Calculated properties

formula & case & theory & remark & result \\
\hline
Ge dangling-bond defect of the Ge_2O≡Ge type near the interface of Al$_2$O$_3$ on Ge(001) & 0.3 Å into the Ge from interface 2, the lower (001) face of Ge against Al2O3, total charge 0, reaction: Ge-H → bare Ge + H on a nearby anion & HISS + transition-state theory with a kT/h prefactor & one path at one site in one model; not checked against measurements & decadic logarithm of the forward rate constant in 1/s, corrected for zero-point energy, at 125 °C 6.8; decadic logarithm of the forward rate constant in 1/s, corrected for zero-point energy, at 400 °C 9.5 \\
an O vacancy near the interface of amorphous Al2O3 on amorphous SiO2 & 0.5 Å into the amorphous Al2O3 from interface 2, total charge +1, reaction: H in the O vacancy → the vacancy + H on a nearby anion & HISS + transition-state theory with a kT/h prefactor & one path at one site in one model; not checked against measurements & decadic logarithm of the forward rate constant in 1/s, corrected for zero-point energy, at 125 °C -19.1; decadic logarithm of the forward rate constant in 1/s, corrected for zero-point energy, at 400 °C -5.8; log10 k_−1 (k_−1 in s⁻¹, reverse step, ZPE-corrected) at 125 °C -3.4; log10 k_−1 (k_−1 in s⁻¹, reverse step, ZPE-corrected) at 400 °C 3.5 \\
single oxygen vacancy near the interface between (100)-oriented orthorhombic HfO$_2$ and the amorphous Al$_2$O$_3$ beneath it & 0.7 Å into the amorphous Al2O3 from interface 1, total charge +1, reaction: H in the O vacancy → the vacancy + H on a nearby anion & HISS + transition-state theory with a kT/h prefactor & one path at one site in one model; an end point may not be fully relaxed; not checked against measurements & decadic logarithm of the forward rate constant in 1/s, corrected for zero-point energy, at 125 °C -36.0; decadic logarithm of the forward rate constant in 1/s, corrected for zero-point energy, at 400 °C -15.8 \\
regular Si–O bond near the SiO$_2$/Si$_{0.75}$Ge$_{0.25}$(001) interface, with the Si$_{0.75}$Ge$_{0.25}$ strained to Si & 0.8 Å into the amorphous SiO2 from interface 1, total charge 0, reaction: Si-O + HF → Si-F + H-O & r2SCAN + transition-state theory with a kT/h prefactor & one path at one site in one model; not checked against measurements & decadic logarithm of the forward rate constant in 1/s, corrected for zero-point energy, at 125 °C -7.9; decadic logarithm of the forward rate constant in 1/s, corrected for zero-point energy, at 400 °C 0.8; log10 k_−1 (k_−1 in s⁻¹, reverse step, ZPE-corrected) at 125 °C 9.1; log10 k_−1 (k_−1 in s⁻¹, reverse step, ZPE-corrected) at 400 °C 10.9 \\
regular Si-O bond near the interface of SiO$_2$ on the polar faces of 4H-SiC (model 4) & 1.4 Å into the amorphous SiO2 from interface 1, the Si face, (0001), of 4H-SiC against SiO2, total charge 0, reaction: Si-O + H2 → Si-H + H-O & RPBE + transition-state theory with a kT/h prefactor & one path at one site in one model; not checked against measurements & decadic logarithm of the forward rate constant in 1/s, corrected for zero-point energy, at 125 °C -18.1; decadic logarithm of the forward rate constant in 1/s, corrected for zero-point energy, at 400 °C -5.2; log10 k_−1 (k_−1 in s⁻¹, reverse step, ZPE-corrected) at 125 °C 3.6; log10 k_−1 (k_−1 in s⁻¹, reverse step, ZPE-corrected) at 400 °C 7.6 \\
regular Si–O bond near the SiO$_2$/Si$_{0.5}$Ge$_{0.5}$(001) interface, with the Si$_{0.5}$Ge$_{0.5}$ strained to Si & 0.6 Å into the Si0.5Ge0.5 from interface 1, total charge 0, reaction: Si-O + NH3 → Si-NH2 + H-O & HSE06 + transition-state theory with a kT/h prefactor & one path at one site in one model; the bonds that change differ from those named; not checked against measurements & decadic logarithm of the forward rate constant in 1/s, corrected for zero-point energy, at 125 °C -6.3; decadic logarithm of the forward rate constant in 1/s, corrected for zero-point energy, at 400 °C 1.8 \\
Si dangling-bond defect of the Si_2O≡Si type near the interface of HfO$_2$ on Si(001) & 0.4 Å into the Si from interface 1, the upper (001) face of Si against HfO2, total charge 0, reaction: Si-H + NH3 → Si-NH2 + H2 & r2SCAN + transition-state theory with a kT/h prefactor & one path at one site in one model; not checked against measurements & decadic logarithm of the forward rate constant in 1/s, corrected for zero-point energy, at 125 °C -4.8; decadic logarithm of the forward rate constant in 1/s, corrected for zero-point energy, at 400 °C 2.7 \\
near-interfacial V_O in model 2 of an amorphous HfO$_2$/SiO$_2$ bilayer, both layers amorphous & 2.6 Å into the amorphous HfO2 from interface 1, total charge 0, reaction: the O vacancy + H2 → 2 H on its cations & RPBE + transition-state theory with a kT/h prefactor & one path at one site in one model; not checked against measurements & decadic logarithm of the forward rate constant in 1/s, corrected for zero-point energy, at 125 °C 6.6; decadic logarithm of the forward rate constant in 1/s, corrected for zero-point energy, at 400 °C 9.4 \\
intact Si–N bond near the interface between Si$_3$N$_4$ and Si(001) & 1.8 Å into the amorphous Si3N4 from interface 1, total charge 0, reaction: among the atoms of Si-N + H2O, a step that breaks Si-N and O-H and forms Si-O and N-H & r2SCAN + transition-state theory with a kT/h prefactor & one path at one site in one model; a more direct path may be much lower; not checked against measurements & decadic logarithm of the forward rate constant in 1/s, corrected for zero-point energy, at 125 °C -2.9; decadic logarithm of the forward rate constant in 1/s, corrected for zero-point energy, at 400 °C 3.8; log10 k_−1 (k_−1 in s⁻¹, reverse step, ZPE-corrected) at 125 °C -5.7; log10 k_−1 (k_−1 in s⁻¹, reverse step, ZPE-corrected) at 400 °C 2.1 \\
near-interface O vacancy in SiO$_2$/Si(001) & 0.1 Å into the Si from interface 1, total charge +1, reaction: Si-H-Si → Si-Si + H on a nearby anion & HISS + transition-state theory with a kT/h prefactor & one path at one site in one model; more than one step, with one saddle converged; not checked against measurements & decadic logarithm of the forward rate constant in 1/s, corrected for zero-point energy, at 125 °C -6.0; decadic logarithm of the forward rate constant in 1/s, corrected for zero-point energy, at 400 °C 2.0 \\
normal, non-defective Si-O bond near the interface of HfO$_2$/SiO$_2$ on silicon(110) & 1.0 Å into the amorphous SiO2 from interface 1, the upper (110) face of Si against SiO2, total charge 0, reaction: among the atoms of Si-O + H2O, a step that breaks O-H and forms O-H, O-Hf and Si-O & HSE06 + transition-state theory with a kT/h prefactor & one path at one site in one model; a more direct path may be much lower; an end point may not be fully relaxed; may include a change elsewhere in the stack; not checked against measurements & decadic logarithm of the forward rate constant in 1/s, corrected for zero-point energy, at 125 °C 5.7; decadic logarithm of the forward rate constant in 1/s, corrected for zero-point energy, at 400 °C 8.8; log10 k_−1 (k_−1 in s⁻¹, reverse step, ZPE-corrected) at 125 °C 10.0; log10 k_−1 (k_−1 in s⁻¹, reverse step, ZPE-corrected) at 400 °C 11.4 \\
a regular O atom near the interface of Al2O3 on As-terminated In0.5Ga0.5As(001) & 1.0 Å into the amorphous Al2O3 from interface 1, the upper As-terminated (001) face of In0.5Ga0.5As against Al2O3, total charge +1, reaction: H in a bond of the channel → H on the interface's O & HISS + transition-state theory with a kT/h prefactor & one path at one site in one model; not checked against measurements & decadic logarithm of the forward rate constant in 1/s, corrected for zero-point energy, at 125 °C 2.7; decadic logarithm of the forward rate constant in 1/s, corrected for zero-point energy, at 400 °C 7.1; log10 k_−1 (k_−1 in s⁻¹, reverse step, ZPE-corrected) at 125 °C 7.2; log10 k_−1 (k_−1 in s⁻¹, reverse step, ZPE-corrected) at 400 °C 9.8 \\